Computed values

According to RPBE//rev-vdW-DF2, NH overlayer on Rh(100) (1.16 nm² cell) (remark: the surface itself rearranges; lies above a mixture of thinner and denser layers in rev-vdW-DF2) has a ΔE<sub>f</sub> per adsorbate at 10.3 nm^-2 vs. NH<sub>3</sub>(g) and H<sub>2</sub>(g), mean of 0.77 eV.